When rhombohedral Tl₂CdGeBr₆ (R3, #146) is calculated with r²SCAN+rVV10, the average volume of thallium atoms by Bader partitioning is 33.6 Å³, the average volume of cadmium atoms by Bader partitioning is 16.8 Å³, the average volume of germanium atoms by Bader partitioning is 16.9 Å³ and the average volume of bromine atoms by Bader partitioning is 35.3 Å³. We ran r²SCAN on LaCo4Cu (P-6m2) and found that its mass density is 8.30 g/cm3. When rhombohedral Fr₂LiMn₃F₁₂ (R-3, #148) is calculated with r²SCAN+U, the electron effective mass is 5.80 mₑ. We ran r²SCAN on UFe2Si2 (I4/mmm) and found that its net spin moment is 0.43 μB/atom. When Tl(HF)2(AsF6) (C2/m) is calculated with HSE, the calculated direct gap E_g^dir is 6.78 eV, the calculated SOC-corrected band gap is 6.24 eV and the calculated lowest direct bandgap including spin-orbit interaction is 6.72 eV. We ran r²SCAN+rVV10 shifted to the HSE06 gap on Na4Er3TmSe8 (R-3m) and found that its static refractive index n(0) is 2.36, its high-frequency dielectric constant is 5.58, its refractive index at a wavelength of 589 nm is 2.51, its long-wavelength refractive-index anisotropy is 0.130, its Δn at 589 nm is 0.176 and its absorption threshold for vertical transitions at α = 1 μm⁻¹ is 3.67 eV. We ran r²SCAN+U on cubic BiMn₃O₈ (P4₃32, #212) and found that its ΔH_f is -1.57 eV per atom. We ran r²SCAN on tetragonal Y₂Pt₃GeSi₄ (P-4m2, #115) and found that its average volume of yttrium atoms by Bader partitioning is 15.2 Å³, its average volume of platinum atoms by Bader partitioning is 25.1 Å³, its average volume of germanium atoms by Bader partitioning is 18.1 Å³ and its average volume of silicon atoms by Bader partitioning is 12.6 Å³.